{"compound": "Sc₄KAs₃Te₂", "space_group": "R3̄m", "method": "r²SCAN", "heat of formation [eV/atom]": -1.51}